First-principles data

Ca3Al2GaSi2TaO14 (space group C2, #5) | PBEsol | transverse sound velocity vt of the polycrystalline aggregate 3.158 km s⁻¹ | ΘD (elastic) 461.0 K
SrInClBr2 (space group P2_1/m, #11), +1.2% biaxial strain in the (001) plane | MACE-MPA-0 (machine-learned potential) | volume per atom 37.4 Å^3/atom
Ga4N2PAs (space group I-42m) | SG4 | volume per atom 15.8 Å^3/atom
Hf2TiS5Se (space group Cm, #8), +1.5% uniaxial strain along [100] | HSE06+D3(BJ) | frequency of the lowest Γ-point optical mode (negative values denote imaginary frequencies) 52.81 cm⁻¹
MgY3N (space group Pm-3m, #221), -1.5% biaxial strain in the (001) plane | rMGGAC (remark: doubtful: the average over energy may be far from the value at the Fermi level itself, and can even change the other way) | density of states within about 0.2 eV of the Fermi energy 0.781 states/eV per atom
rubidium dibromoiodide (RbIBr2) (space group R-3m, #166), on the lattice of KIBr2 | rSCAN | calculated bandgap 2.06 eV
layered LiMoO2 (space group R-3m), at 6 GPa | LDA | volume per atom 8.3 Å^3/atom
CuBiO2 (space group C2/m) | r2SCAN+rVV10 | heat of formation -0.94 eV/atom
Pd9Cd2In (space group P-3m1, #164) | PBEsol | polycrystalline longitudinal sound velocity 4.379 km s⁻¹ | transverse sound velocity vt of the polycrystalline aggregate 1.841 km s⁻¹ | ΘD (elastic) 248.5 K
ScInGaN3 (space group P3m1, #156), at 12 GPa | r2SCAN | lattice constant a 3.124 angstrom | unit-cell edge length c 7.546 angstrom | mass density 7.069 g/cm³ | avg. NN distance rNN 2.177 angstrom | shortest Ga–neighbor distance in the first coordination shell 2.136 angstrom | longest center-to-vertex distance in the Ga coordination polyhedron 2.141 angstrom
MgCd2InPd6Si2 (space group R3m) | optB88-vdW | heat of formation -0.46 eV/atom
W3TiV2C6 (space group P3m1, #156) | r2SCAN | mass density 10.84 g/cm³ | avg. NN distance rNN 2.135 angstrom | lattice constant a 3.031 angstrom | unit-cell edge length c 14.89 angstrom | average W-site bond length (6 nearest neighbors) 2.166 angstrom
NbVAu2 (space group P4/mmm, #123), +1.5% biaxial strain in the (110) plane | optB88-vdW (remark: without LO-TO splitting) | highest-frequency Γ mode without LO–TO splitting 191 cm⁻¹
Li6YLuAs4 (space group C2/m, #12) | PET-MAD-S 1.6+D3(BJ) (machine-learned potential) | volume per atom 16.6 Å^3/atom
CaYPd4Mg2 (space group P-6m2, #187) | LDA | calculated bandgap 0.00 eV
CdAlAsO (space group Pca2_1, #29) | LDA | calculated bandgap 0.37 eV